First-principles data

We ran PBE on InGa2AlO6 (R3) (R3 order with 46% unlike pairs) (remark: doubtful: it includes the strain energy of another functional's geometry) and found that its energy relative to the R3 order with 54% unlike pairs is 9.397 meV/atom.
When ordered ScIn0.5Al0.5O3 (R3) (R3 ordering, 46% unlike pairs) is calculated with r²SCAN0 (remark: doubtful: it includes the strain energy of another functional's geometry), the energy relative to the R3 order with 54% unlike pairs is 7.951 meV/atom.